V_O–S complex near the a-Al2O3/a-InGaZnO4 interface, at a depth of 0.6 Å in amorphous Al2O3 from interface 1 / HSE (remark: one site in one model; shallow levels aren't counted; the passivant doesn't stay bonded at the defect; includes a wider rearrangement of the stack; a more oxidized form may be more stable; its depth differs with its charge) / stable charge state at the a-InGaZnO4 VBM 6 e
copper interstitial close to the amorphous SiO2/amorphous InGaZnO4 interface, 0.2 Å inside a-InGaZnO4 from interface 2, O coordination number 4 (q = +3) and 2 (q = +1) / HSE (remark: one site in one model; shallow levels aren't counted) / stable charge state at the a-InGaZnO4 VBM 2 e / stable defect charge for the Fermi level at the bottom of the conduction band of amorphous InGaZnO4 1 e